First-principles data

Crystal & Case & Theory & Remark & Quadrupole coupling eQVzz/h of ²⁷Al [MHz] \\
\hline
wurtzite AlN & Si on the Al site paired with Ge on the Al site, charge +1, spin 1/2, about Cs symmetry, nucleus: Al with 4 N at 1.88 to 1.90 Å, 3.16 Å from the atom with the most spin, mean of 2 alike & PBEsol on HSE06 geometries & this charge is never the stable one; the sign means little, as η is near 1 & -2.23 \\